Simulation summary

Compound & Case & Method & Δμ$_{⊥}$ per cell (TS minus unreacted surface, positive toward vacuum) [e Å] & Hirshfeld charge on the reacting Si atom in the transition state [e] & Hirshfeld charge on the reacting H atom in the transition state [e] & Hirshfeld charge on the reacting Al atom in the transition state [e] & Hirshfeld charge on the reacting C atom in the transition state [e] & net change over the step in the simulation cell's out-of-plane dipole (positive outwards, initial surface to final surface, any gas-phase product removed) [e Å] \\
\hline
Si(100)-2×1 slab with the dangling bond of every dimer atom saturated by one H & reaction Si-H* + AlMe2Cl → Si-AlMeCl* + CH4 (ligand exchange on a hydrogen-ended surface), lateral cell size 1.18 nm² & r2SCAN+rVV10 & 0.15 & 0.00 & 0.00 & 0.39 & -0.19 & 0.04 \\